Formula  Case  Method  Remark  θ_tilt of the chains (vs surface normal) [degrees]
bare α-Al2O3(0001)  ordered monolayer of the thiol C12H26S (R-SH → RS* + H*, R = dodecyl, H* on a surface anion), 2.56 molecules per nm², 1 per cell  rev-vdW-DF2  this kind of calculation missed its lab check; such tilts were far too large  62
(001) face of bare monoclinic WO3  ordered monolayer of the phosphonic acid C11H25O4P (R-PO(OH)2 → RPO3H* + H*, R = 11-hydroxyundecyl, H* on a surface anion), 1.84 molecules per nm², 1 per cell  rev-vdW-DF2  this kind of calculation missed its lab check; such tilts were far too large; protons moved, so the layer isn't quite the equation's product  70
bare W(110) surface  ordered monolayer of the alkyne C20H38 (R-C≡CH → RCC* + ½ H2, R = octadecyl), 3.54 molecules per nm², 1 per cell  rev-vdW-DF2  this kind of calculation missed its lab check; such tilts were far too large  50
(-111) face of bare monoclinic HfO2  ordered monolayer of the phosphonic acid C4H11O3P (R-PO(OH)2 → RPO3H* + H*, R = butyl, H* on a surface anion), 2.29 molecules per nm², 1 per cell  rev-vdW-DF2  this kind of calculation missed its lab check; such tilts were far too large; protons moved, so the layer isn't quite the equation's product  86
unmodified Cu2O (111) surface  ordered monolayer of the phosphonic acid C11H25O3P (R-PO(OH)2 → RPO3H* + H*, R = undecyl, H* on a surface anion), 3.23 molecules per nm², 1 per cell  rev-vdW-DF2  this kind of calculation missed its lab check; such tilts were far too large; a non-stoichiometric surface may be more stable; includes a rearrangement of the surface  52
bare Cu(100) surface  ordered monolayer of the carboxylic acid C9H18O2 (R-COOH → RCOO* + ½ H2, R = octyl), 3.94 molecules per nm², 1 per cell  rev-vdW-DF2  this kind of calculation missed its lab check; such tilts were far too large  49
bare Co(0001) surface  ordered monolayer of the phosphonic acid C11H25O3P (R-PO(OH)2 → RPO3H* + ½ H2, R = undecyl), 3.81 molecules per nm², 1 per cell  rev-vdW-DF2  this kind of calculation missed its lab check; such tilts were far too large  52
bare Mo(110)  ordered monolayer of the phosphonic acid C11H25O4P (R-PO(OH)2 → RPO3H* + ½ H2, R = 11-hydroxyundecyl), 4.77 molecules per nm², 1 per cell  rev-vdW-DF2  this kind of calculation missed its lab check; such tilts were far too large  33